formula  symmetry  case  method  remark  result
Fe5PdNi6  Cmmm  -4.5% uniaxial strain along [100], other dimensions held  r²SCAN  -  net magnetization 1.53 Bohr magnetons per atom
Cd2HgZnS4  R3m  -  HSE  -  lattice constant a 4.085 Å; c-axis lattice parameter 40.24 Å; theoretical density 5.303 g/cm3; mean nearest-neighbour distance 2.474 Å
BeZn5S5Se  P3m1  -  GGA-PBEsol  without LO-TO splitting  ω_max(Γ) 583 cm^-1
Mg6TiSe8  Fm-3m  -  PBEsol+U  -  ε_s 16.7
CuCdAlTe3  Cm  -  PET-MAD-S 1.6 (machine-learned potential)  -  mean atomic volume 29.8 Å3/atom
NbTiMoCo  P4mm  -  PET-OMat-S (machine-learned potential)  -  mean atomic volume 15.2 Å3/atom
Au4In3Sb3  P3m1  -  SevenNet-l3i5 (machine-learned potential)  without LO-TO splitting  ω_max(Γ) 125 cm^-1
A15 V3Au  -  -0.75% biaxial strain in the (111) plane  GGA-PBEsol  -  near-Fermi-level density of states (DOS, window half-width ≈ 0.2 eV) 1.737 states/eV per atom; E(ε) − E(0) 1.033 meV/atom; average in-plane stress (tensile positive) -1.742 GPa